Calculated properties

When the O(N)–F(i) complex in α-gallium(III) nitride (charge +1, spin 1/2, about C1 symmetry, nucleus: Ga with 4 N at 1.95 to 1.96 Å, 2.7 Å from the atom with the most spin) is calculated with DD-PBE0 on HSE06 geometries (remark: this charge is never the stable one; the isotropic part lacks core polarization), the isotropic ⁶⁹Ga hyperfine coupling a is -22.7 MHz and the axial ⁶⁹Ga hyperfine coupling b (A∥ = a + 2b) is 0.68 MHz.